Calculated properties

r²SCAN+rVV10 run on alpha-cristobalite SiO2 (101) surface, single silanol coverage 4.9 /nm², reaction O-Ta(NMe2)4* + O3 → O-Ta(NMe2)3(NMeCH2-OOOH)* (oxidant's insertion; following O-H* + Ta(NMe2)5 → O-Ta(NMe2)4* + HNMe2; the grafted Ta is bonded to one O of the surface), surface cell area 1.63 nm² (remark: not checked against measurements; a higher saddle may lie on the way; a spin crossing wasn't calculated; an electron probably moves on adsorption; one determinant describes ozone poorly; the surface has already gained unpaired spins) finished: activation barrier from the adsorbed state = 0.62 eV